First-principles data

formula, space group, system, theory, remark, result
stepped Ag(100) surface with a single Sn adatom at a close-packed step, -, -, DFT (PBEsol), the same calculation in r2SCAN+rVV10 missed its lab check on barriers, "hopping barrier on the upper terrace 0.641 eV; hopping barrier along the step's foot 0.334 eV; barrier for descending the step by a hop, from its upper edge 0.990 eV; Ehrlich-Schwoebel barrier by a hop (descent saddle less terrace saddle) 0.367 eV; barrier for descending the step by exchange, from its upper edge 0.377 eV; Ehrlich-Schwoebel barrier by exchange (descent saddle less terrace saddle) -0.246 eV"
non-crystalline SiBCN with 8 atom % H (represented by Si28B24N54C8H10), -, "reaction B-N + CH3OH → B-OCH3 + H-N of one molecule with one B-N bond, attack on B with 2 N and 1 C neighbours at one 1.46 Å bond chosen for a low-lying transition state, the departing N having 1 B and 2 Si neighbours at 109° and 114° to the bond", rev-vdW-DF2 on r²SCAN+rVV10 geometries, "barely checked against measurements; the glass is a bond-switching model; this glass's gap and easiest reactions may be those of defects; probably about 0.2 eV too low, to judge by coupled cluster on molecules; the attacked bond doesn't fully break", transition-state energy (relative to the free gas and the empty glass) -0.02 eV; activation barrier (from the molecule's lowest state beside the bond) 0.70 eV
Ru substituting for Sc at the Σ3 (112)[1-10] symmetric tilt grain boundary of L1₂ Al3Sc, -, solute coverage 0.61 atoms/nm², r²SCAN + Landauer transport, this method missed its lab check on pure metals' clean boundaries; may not be converged, specific resistance added to the clean boundary's 0.2 fΩ m²; specific resistance 1.98 fΩ m²; mean electron reflection probability 52.7 %; Landauer conductance per area 0.2659 ×10¹⁵ S/m²
amorphous InZnO_x (In/Zn = 2/1), -, "O atom (bonded to 3 In and 1 Zn at 2.15 to 2.39 Å), pristine, quenched model 5", LAK on r²SCAN geometries, "such values missed their lab check; a learned potential made the glass; the sign means little, as η is near 1", quadrupole coupling C_Q of ¹⁷O 2.57 MHz
β-Si3N4(0001) with 6.0 NH2 and 6.0 NH per nm², -, "etch step (*N)2(*NH)SiBr + H2O(g) → (*N)2(*NH)Si(OH) + HBr(g) (H2O replacing Br), 1.50 nm² cell", r²SCAN+rVV10, -, zero-point correction to the adsorption energy before reaction 0.1 eV; zero-point correction to the reaction energy (from the separated reactants to the separated products) -0.05 eV
In_Hf defect near the interface between amorphous HfO2 and the amorphous InGaZnO4 beneath it, -, "2.1 Å from interface 1 in a-HfO2, coordinated by 7 O", hybrid DFT (HSE06), one site in one model; involves a charge at which the stack's own anions bond to each other; this method missed its lab check; includes rebonding, mass-weighted displacement ΔQ between the charge states (+1/-1) 12.2 amu^½ Å
monoclinic HfO2, "P2_1/c, no. 14", "carbon–calcium defect pair (C_O–Ca_Hf), energetically preferred configuration in each charge state", DD-r²SCAN, not checked against measurements, transition level above valence band (0/-1) 3.94 eV; pressure coefficient of the transition level's height above the valence band (0/-1) 3 meV/GPa; pressure coefficient of the transition level's depth below the conduction band (0/-1) 5 meV/GPa
the reaction Ir(EtCp)* + H* → Ir* + EtCpH* on Ir(100), -, EtCpH: 1-ethylcyclopentadiene, rev-vdW-DF2, "this method missed its lab check; only an estimate, as no saddle converged", activation barrier from the separately adsorbed reactants 3.07 eV
clean Si(111)-(2×2) adatom–rest-atom surface, -, "surface Si atom (bonded to 3 Si, and to Zr of the adsorbate; 0.3 Å above the adsorbate-free surface's top heavy atom) beside reacted ZrCl4 (split into Cl3Zr (on Si) and Cl (on Si)), surface coverage 0.65 nm⁻²", HSE06 ΔSCF on r²SCAN+rVV10 geometries, "its lab check passed, but had no case like this; the real surface's full reconstruction is left out; other products may be lower", "core-level Si 2p3/2 binding energy (from the vacuum level of the adsorbate-free surface, calibrated to one measured line) 104.57 eV; core-level Si 2p3/2 binding-energy shift (relative to the substrate's own line) 0.47 eV"
grain boundary diffusion of C in bcc Ta along the Σ3(111)[1-10] symmetric tilt boundary, -, -, DFT (PBEsol), the same calculation in r2SCAN missed its lab check, migration barrier of the interstitial C (along [1-10]) 2.31 eV; migration barrier of the interstitial C (along [11-2]) 2.31 eV
rutile TiO2, -, "rhenium substitutional on titanium, overall spin moment 1 μB when the defect charge is +2, 2 μB when it is +1, metastable arrangement when it is +1", hybrid DFT (HSE06), depends on the cell's size; the host also self-traps holes; such values missed their lab check, emission width at 0 K (hole capture at charge +1) 0.51 eV
gaseous WCl5(OSiMe3), -, name: pentachloro(trimethylsiloxo)tungsten, ωB97M-V//ωB97X-D3(BJ), -, change in the anion's energy on relaxing from the neutral's geometry -0.27 eV